First-principles data

HSE06 hybrid DFT predicts that interstitial Ta in monoclinic HfO2 (P21/c) (charge 0, spin 1/2, about C1 symmetry, nucleus: Hf with 7 O at 2.04 to 2.26 Å, 3.78 Å from the atom with the most spin) has a ∫(ρ↑ − ρ↓) dV over the atom's Voronoi cell of 0.003 electrons and a d-orbital spin population in the atom's PAW sphere of 0.003 electrons.
DD-PBE0 on HSE06 geometries predicts that substitutional tin paired with carbon at an interstitial site in Si (silicon) (charge +1, spin 1/2, about Cs symmetry, nucleus: C with 3 Si at 1.78 to 1.83 Å, part of the defect and with the most spin) (remark: sensitive to the k-mesh) has a ∫(ρ↑ − ρ↓) dV over the atom's Voronoi cell of 0.451 electrons.
r2SCAN on HSE06 geometries predicts that a carbon interstitial paired with hydrogen at an interstitial site in 4H-silicon carbide (P6$_3$mc, no. 186) (4H polytype, charge 0, spin 1/2, about Cs symmetry, nucleus: C with 4 Si at 1.85 to 1.91 Å, 2.75 Å from the atom with the most spin, mean of 2 alike) has a ∫(ρ↑ − ρ↓) dV over the atom's Voronoi cell of 0.030 electrons.
DD-PBE0 on HSE06 geometries predicts that O on N's site next to interstitial O in beta-Si3N4 (P63/m) (charge 0, spin 1/2, on the N site with 3 Si at a mean 1.73 Å, about Cs symmetry, nucleus: Si with 1 O at 1.64 Å and 3 N at 1.71 to 1.73 Å, part of the defect, 1.64 Å from the atom with the most spin) has a ∫(ρ↑ − ρ↓) dV over the atom's Voronoi cell of -0.010 electrons.
DD-PBE0 on HSE06 geometries predicts that zirconium incorporated on the silicon sublattice paired with an oxygen vacancy defect in alpha-quartz silica (charge -1, spin 1/2, about C1 symmetry, nucleus: Si with 3 O at 1.68 Å, 2.66 Å from the atom with the most spin) has a ∫(ρ↑ − ρ↓) dV over the atom's Voronoi cell of 0.112 electrons.